Calculated properties

We ran RPBE on r²SCAN geometries on Pd at an Ti site in a-TiSi (site average) (remark: not checked against measurements; a learned potential made the glass; other atoms move most in some hops; sites were chosen for an easy hop of the host's atom) and found that its activation barrier for a jump into an adjacent vacant Ti site is 0.30 eV.